Simulation summary

Task: estimate the r²SCAN+U result for α′-NaV2O5.
Answer: avg. Bader vol. (Na) 8.4 Å3, avg. Bader vol. (V) 7.3 Å3 and avg. Bader vol. (O) 14.9 Å3